Calculated properties

| compound | space group | functional | abs. cross section per particle volume (small sphere in water, 400–700 nm) [μm²/μm³] | abs. cross section per particle volume (small sphere in water, 700–1350 nm) [μm²/μm³] |
|---|---|---|---|---|
| tetragonal barium gold indium antimonide Ba$_2$Au$_3$In$_4$Sb | P$\bar{4}$m2, tetragonal | DFT (r2SCAN) | 18 | 5.5 |